DFT results

SrTeO4 (space group Pbcn) by r²SCAN (remark: without LO-TO splitting) -> highest zone-center phonon frequency 789 cm-1
Ba3Ga(BO3)3 (space group R-3) by r²SCAN (remark: without LO-TO splitting) -> highest zone-center phonon frequency 1296 cm-1
ZrMnSi (space group Pnma) by r²SCAN (remark: without LO-TO splitting) -> highest zone-center phonon frequency 379 cm-1
Sr3NiIrO6 (space group R-3c) by r²SCAN+U (remark: without LO-TO splitting) -> highest zone-center phonon frequency 655 cm-1
NbNiGa (space group F-43m) by r²SCAN (remark: without LO-TO splitting) -> highest zone-center phonon frequency 271 cm-1
Ca6Sn2Ge (space group P-62m) by r²SCAN (remark: without LO-TO splitting) -> highest zone-center phonon frequency 230 cm-1
Mn(PF6)2 (space group P-1) by r²SCAN+U+rVV10 (remark: without LO-TO splitting) -> highest zone-center phonon frequency 938 cm-1
Mg2Cr3TiS8 (space group R-3m) by r²SCAN (remark: without LO-TO splitting) -> highest zone-center phonon frequency 383 cm-1